Calculated properties

With PBEsol, we obtain for SnGe2SeTe2 (Cm) (remark: doubtful: the gap is so narrow that the bands may be inverted) a mh* (harmonic average over directions) of 0.163 m0.

With HSE06, we obtain for ordered AlAs0.8P0.2 (#82) a bulk elastic modulus of 79 GPa.

With HSE06, we obtain for Y4LuSb5 (#87) a calculated electronic band gap of 0.00 eV.

Calculations on Ni2CuPb (#59) with PBEsol yield a formation energy per atom of 0.12 eV atom⁻¹.